Within DD-r2SCAN, Al-site Hf adjacent to Al-site Hf (Hf_Al–Hf_Al) in α-Al2O3 (most stable configuration of each charge state) (remark: not checked against measurements) is found to have a relaxation volume in charge state -1 with the Fermi level at the valence band maximum of 25.4 Å^3 and a relaxation volume at charge -1, Fermi level at the bottom of the conduction band of 17.3 Å^3.
Si-site Al adjacent to N-site C (Al_Si–C_N) in beta-Si3N4 (most stable configuration of each charge state) was studied in r²SCAN (remark: not checked against measurements), where its relaxation volume in charge state +1 with the Fermi level at the valence band maximum equals 5.8 Å^3 and its relaxation volume at charge +1, Fermi level at the bottom of the conduction band equals 8.1 Å^3.
Within HSE, Pt at a substitutional site adjacent to Se at a substitutional site (Pt_Si–Se_Si) in diamond cubic Si (most stable configuration of each charge state) is found to have a relaxation volume in charge state +2 with the Fermi level at the valence band maximum of 2.6 Å^3, a relaxation volume at charge +2, Fermi level at the bottom of the conduction band of -3.1 Å^3, a ∂E^f/∂ε_biax, (001) plane, tensile ε > 0, q = +2, E_F = VBM of -20 meV/%, a lowest slope of formation energy vs. tensile strain among defect orientations, uniaxial stress along [110], charge +2, Fermi level at the valence band maximum of -72 meV/% and a max ∂E_form/∂ε for [110] uniaxial stress, tension positive, maximum taken over orientations, charge state q = +2, ε_F = VBM of 54 meV/%.
Al-site Li adjacent to N-site S (Li_Al–S_N) in w-AlN (most stable configuration of each charge state) was studied in HSE (remark: not checked against measurements), where its relaxation volume in charge state -1 with the Fermi level at the valence band maximum equals 12.8 Å^3, its relaxation volume at charge -1, Fermi level at the bottom of the conduction band equals 5.8 Å^3, its ∂E^f/∂ε_biax, (001) plane, tensile ε > 0, q = -1, E_F = VBM equals -363 meV/%, its lowest slope of formation energy vs. tensile strain among defect orientations, uniaxial stress along [100], charge -1, Fermi level at the valence band maximum equals -135 meV/% and its max ∂E_form/∂ε for [100] uniaxial stress, tension positive, maximum taken over orientations, charge state q = -1, ε_F = VBM equals -126 meV/%.
An interstitial Br atom (Br_i) in c-BN (at the lowest point of the migration energy curve) was studied in r²SCAN (remark: a rival form or path lies close; not checked against measurements), where its relaxation volume in charge state -1 with the Fermi level at the valence band maximum equals 28.9 Å^3 and its relaxation volume at charge -1, Fermi level at the bottom of the conduction band equals 28.4 Å^3.
Within HSE, Bi on B's site in cubic BAs (space group F-43m) (in its lowest form at each charge) (remark: not checked against measurements) is found to have a relaxation volume in charge state +2 with the Fermi level at the valence band maximum of 28.4 Å^3, a relaxation volume at charge +2, Fermi level at the bottom of the conduction band of 26.3 Å^3, a ∂E^f/∂ε_biax, (001) plane, tensile ε > 0, q = +2, E_F = VBM of -393 meV/% and a dE^f/dε under [110] uniaxial tension, charge state +2, E_F = E_V of -193 meV/%.
Ge on In's site next to N on O's site in bixbyite In2O3 (space group Ia-3) (in its lowest form at each charge) was studied in r²SCAN (remark: not checked against measurements), where its relaxation volume in charge state +3 with the Fermi level at the valence band maximum equals 4.5 Å^3 and its relaxation volume at charge +3, Fermi level at the bottom of the conduction band equals 20.7 Å^3.
Within DD-r2SCAN, Hf-site Y adjacent to Zr-site Y (Y_Hf–Y_Zr) in ordered Hf0.5Zr0.5O2 (space group Pc, No. 7) (ordered alloy, lowest-energy configuration for each charge state) (remark: not checked against measurements) is found to have an Ω_rel at q = 0 of 17.7 Å^3, a dE_f/dε for biaxial strain in the (001) plane, tension positive, q = 0 of -275 meV/% and a formation energy change per unit tensile strain under [100] uniaxial stress, defect charge 0 of -15 meV/%.
Within r²SCAN, Si-site Al adjacent to Si-site vanadium in 4H-SiC (space group P63mc, No. 186) (most stable configuration of each charge state) (remark: the pair may not be bound; not checked against measurements) is found to have a relaxation volume in charge state -2 with the Fermi level at the valence band maximum of 9.9 Å^3, a relaxation volume at charge -2, Fermi level at the bottom of the conduction band of 9.2 Å^3, a ∂E^f/∂ε_biax, (001) plane, tensile ε > 0, q = -2, E_F = VBM of -235 meV/%, a lowest slope of formation energy vs. tensile strain among defect orientations, uniaxial stress along [100], charge -2, Fermi level at the valence band maximum of -95 meV/% and a max ∂E_form/∂ε for [100] uniaxial stress, tension positive, maximum taken over orientations, charge state q = -2, ε_F = VBM of -93 meV/%.
An interstitial Pt atom (Pt_i) in cubic Y2O3 (space group Ia-3, No. 206) (at the lowest point of the migration energy curve) was studied in GGA-PBEsol (remark: a rival form or path lies close; not checked against measurements), where its relaxation volume in charge state +2 with the Fermi level at the valence band maximum equals 13.7 Å^3 and its relaxation volume at charge +2, Fermi level at the bottom of the conduction band equals 21.9 Å^3.
Sc-site Mg adjacent to Sc-site Zr (Mg_Sc–Zr_Sc) in cubic Sc2O3 (most stable configuration of each charge state) was studied in HSE (remark: the pair may not be bound; not checked against measurements), where its relaxation volume in charge state -2 with the Fermi level at the valence band maximum equals 5.7 Å^3, its relaxation volume at charge -2, Fermi level at the bottom of the conduction band equals 3.1 Å^3, its minimum dE_f/dε over defect orientations for biaxial tensile strain in the (001) plane, q = -2, E_F at the VBM equals -76 meV/%, its largest (most positive) strain derivative of the formation energy among defect orientations, (001) biaxial tension, charge state -2, Fermi level at the valence band maximum equals -70 meV/%, its lowest slope of formation energy vs. tensile strain among defect orientations, uniaxial stress along [110], charge -2, Fermi level at the valence band maximum equals -45 meV/% and its max ∂E_form/∂ε for [110] uniaxial stress, tension positive, maximum taken over orientations, charge state q = -2, ε_F = VBM equals -9 meV/%.
Interstitial C next to a vacancy of Ir in Ir (space group Fm-3m) was studied in r²SCAN, where its point-defect relaxation volume from a 216-site supercell calculation equals 1.8 Å^3, its distance from the point-defect atom to the closest iridium atom equals 1.99 Å, its distance from the C defect atom to the center of the vacant site equals 1.85 Å and its Bader charge on the C point-defect atom equals -0.59 e.
Hf-site La adjacent to Hf-site Si (La_Hf–Si_Hf) in monoclinic HfO2 (space group P21/c, No. 14) (most stable configuration of each charge state) was studied in HSE (remark: not checked against measurements), where its relaxation volume in charge state -1 with the Fermi level at the valence band maximum equals 12.1 Å^3, its relaxation volume at charge -1, Fermi level at the bottom of the conduction band equals 12.0 Å^3, its ∂E^f/∂ε_biax, (001) plane, tensile ε > 0, q = -1, E_F = VBM equals -173 meV/% and its dE^f/dε under [100] uniaxial tension, charge state -1, E_F = E_V equals -165 meV/%.
Zn-site Co (Co_Zn) in ZnTe (space group F-43m, No. 216) (most stable configuration of each charge state) was studied in HSE (remark: not checked against measurements), where its relaxation volume in charge state -1 with the Fermi level at the valence band maximum equals -6.4 Å^3, its relaxation volume at charge -1, Fermi level at the bottom of the conduction band equals -23.9 Å^3, its ∂E^f/∂ε_biax, (001) plane, tensile ε > 0, q = -1, E_F = VBM equals 18 meV/%, its lowest slope of formation energy vs. tensile strain among defect orientations, uniaxial stress along [110], charge -1, Fermi level at the valence band maximum equals 3 meV/% and its max ∂E_form/∂ε for [110] uniaxial stress, tension positive, maximum taken over orientations, charge state q = -1, ε_F = VBM equals 14 meV/%.
Within r²SCAN, O-site C adjacent to Si-site C (C_O–C_Si) in α-quartz SiO2 (space group P3221, No. 154) (most stable configuration of each charge state) (remark: depends on the cell's size; not checked against measurements) is found to have an Ω_rel at q = 0 of -4.1 Å^3, a dE_f/dε for biaxial strain in the (001) plane, tension positive, q = 0 of 102 meV/%, a minimum ∂E_form/∂ε over orientations, uniaxial tension along [100] with lateral relaxation, charge state 0 of 10 meV/% and a rate of change of the formation energy with uniaxial-stress tensile strain along [100], q = 0, highest value over orientations of 91 meV/%.
Within r²SCAN, N at a vacancy of W near W on Si's site in W5Si3 (space group I4/mcm) (replacing one 8h Si atom) is found to have a point-defect relaxation volume from a 192-site supercell calculation of 1.8 Å^3, a distance from the point-defect atom to the closest tungsten atom of 1.95 Å and a Bader charge on the N point-defect atom of -1.40 e.
Within r²SCAN, Mg at a substitutional site adjacent to an interstitial H atom (Mg_C–H_i) in diamond (C) (most stable configuration of each charge state) (remark: the spin is unsure) is found to have a relaxation volume in charge state +1 with the Fermi level at the valence band maximum of 13.3 Å^3, a relaxation volume at charge +1, Fermi level at the bottom of the conduction band of 14.1 Å^3, a ∂E^f/∂ε_biax, (001) plane, tensile ε > 0, q = +1, E_F = VBM of -668 meV/%, a lowest slope of formation energy vs. tensile strain among defect orientations, uniaxial stress along [110], charge +1, Fermi level at the valence band maximum of -358 meV/% and a max ∂E_form/∂ε for [110] uniaxial stress, tension positive, maximum taken over orientations, charge state q = +1, ε_F = VBM of -301 meV/%.
Within r²SCAN, boron trapped by the nitrogen vacancy in MoN (space group Pnma, No. 62) (B in 6-fold Mo coordination) (remark: rough, from a coarse k-mesh) is found to have a V_rel of 2.7 Å^3.
Ga-site Cd adjacent to the Ga vacancy (Cd_Ga–V_Ga) in 3C-GaP (most stable configuration of each charge state) was studied in r²SCAN (remark: not checked against measurements), where its relaxation volume in charge state -2 with the Fermi level at the valence band maximum equals -11.0 Å^3, its relaxation volume at charge -2, Fermi level at the bottom of the conduction band equals -4.9 Å^3, its minimum dE_f/dε over defect orientations for biaxial tensile strain in the (001) plane, q = -2, E_F at the VBM equals 8 meV/%, its largest (most positive) strain derivative of the formation energy among defect orientations, (001) biaxial tension, charge state -2, Fermi level at the valence band maximum equals 193 meV/%, its lowest slope of formation energy vs. tensile strain among defect orientations, uniaxial stress along [110], charge -2, Fermi level at the valence band maximum equals -25 meV/% and its max ∂E_form/∂ε for [110] uniaxial stress, tension positive, maximum taken over orientations, charge state q = -2, ε_F = VBM equals 214 meV/%.
In-site Cd adjacent to antisite P on the In sublattice (Cd_In–P_In) in ZB InP (most stable configuration of each charge state) was studied in r²SCAN, where its relaxation volume in charge state -1 with the Fermi level at the valence band maximum equals -12.6 Å^3, its relaxation volume at charge -1, Fermi level at the bottom of the conduction band equals -26.3 Å^3, its minimum dE_f/dε over defect orientations for biaxial tensile strain in the (001) plane, q = -1, E_F at the VBM equals 45 meV/%, its largest (most positive) strain derivative of the formation energy among defect orientations, (001) biaxial tension, charge state -1, Fermi level at the valence band maximum equals 51 meV/%, its lowest slope of formation energy vs. tensile strain among defect orientations, uniaxial stress along [110], charge -1, Fermi level at the valence band maximum equals -9 meV/% and its max ∂E_form/∂ε for [110] uniaxial stress, tension positive, maximum taken over orientations, charge state q = -1, ε_F = VBM equals 58 meV/%.
Within GGA-PBEsol, an interstitial Ca atom (Ca_i) in hexagonal La2O3 (at the lowest point of the migration energy curve) (remark: not checked against measurements) is found to have a relaxation volume in charge state +2 with the Fermi level at the valence band maximum of 13.4 Å^3 and a relaxation volume at charge +2, Fermi level at the bottom of the conduction band of 14.1 Å^3.
Within HSE, O-site N adjacent to the O vacancy (N_O–V_O) in rhombohedral LaAlO3 (most stable configuration of each charge state) (remark: rough, as the host's stress is far from linear; not checked against measurements) is found to have a relaxation volume in charge state -1 with the Fermi level at the valence band maximum of 1.4 Å^3, a relaxation volume at charge -1, Fermi level at the bottom of the conduction band of 2.9 Å^3, a ∂E^f/∂ε_biax, (001) plane, tensile ε > 0, q = -1, E_F = VBM of 0 meV/%, a lowest slope of formation energy vs. tensile strain among defect orientations, uniaxial stress along [100], charge -1, Fermi level at the valence band maximum of -78 meV/% and a max ∂E_form/∂ε for [100] uniaxial stress, tension positive, maximum taken over orientations, charge state q = -1, ε_F = VBM of 52 meV/%.
Cl trapped at a vacancy of N in VN (space group P-6m2) (Cl next to 6 V and 8 N) was studied in r²SCAN (remark: rough, from a coarse k-mesh), where its V_rel equals 8.7 Å^3.
Ga-site Mn adjacent to the Ga vacancy (Mn_Ga–V_Ga) in hexagonal GaN (most stable configuration of each charge state) was studied in DD-r2SCAN (remark: the spin is unsure; not checked against measurements), where its Ω_rel at q = 0 equals 3.2 Å^3, its dE_f/dε for biaxial strain in the (001) plane, tension positive, q = 0 equals -114 meV/%, its minimum ∂E_form/∂ε over orientations, uniaxial tension along [100] with lateral relaxation, charge state 0 equals -50 meV/% and its rate of change of the formation energy with uniaxial-stress tensile strain along [100], q = 0, highest value over orientations equals -33 meV/%.